a test of r2SCAN+U's magnetic order (no splitting calculated) gives Mn2O(BO3) (P21/c) (remark: not an altermagnet) a HSE06-calculated average altermagnetic (AM) splitting of opposite-spin bands of 0.000 eV. r2SCAN meta-GGA predicts that Nd$_{10}$In$_3$Te$_3$ (P-62m) (remark: 4f moments left out; the magnetic order is undecided) has a magnetization M of 0.00 μB/atom. r2SCAN+rVV10 predicts that Na$_2$ZrTeO$_6$ (P2$_1$/c) has a shear modulus G of 97 GPa and an E of 233 GPa. r2SCAN meta-GGA predicts that the (001) Ti$_4$TaB$_6$ surface (Amm2) has a surface energy per unit area of 2.34 J m-2.